Al-site Pb (site 2 of 2) in Al₃Fe₄Ge in P4/mmm (sublattice concentration 1/12) was studied in DFT-PBEsol, where its substitution energy E_sub equals 3.1 eV.